Computed values

Within TASK, substitutional nitrogen (N_O) with additional hydrogen near the a-HfO2/a-In3GaZn2O8 heterointerface (6.4 Å deep in a-In3GaZn2O8, measured from interface 1) (remark: one site in one model; a metastable level in HSE06; the glass itself may hold the carrier; the passivant doesn't stay bonded at the defect; includes a wider rearrangement of the stack; its depth differs with its charge; the same calculation in HSE06 missed its lab check) is found to have a thermodynamic transition level ε(+6/+5) relative to the valence band maximum of amorphous In3GaZn2O8 of 0.00 eV and a thermodynamic transition level ε(+3/+2) relative to the valence band maximum of amorphous In3GaZn2O8 of 1.26 eV.

interstitial O near the interface of amorphous Al2O3 on amorphous In3GaZn2O8 (1.3 Å into the amorphous Al2O3 from interface 1, bonded to 2 O at charge +2, bonded to 3 Al at charge -2) was studied in HSE06 (remark: one site in one model; includes a wider rearrangement of the stack; the defect moves or rebonds away from this site; not converged with the cell's size; its depth differs with its charge; this method missed its lab check), where its thermodynamic transition level ε(0/-2) relative to the valence band maximum of amorphous In3GaZn2O8 equals 1.75 eV, its EC − Et (0/-2, a-In3GaZn2O8) equals 0.51 eV, its thermodynamic transition level ε(0/-2) relative to the valence band maximum of amorphous Al2O3 equals 1.64 eV and its EC − Et (0/-2, a-Al2O3) equals 3.79 eV.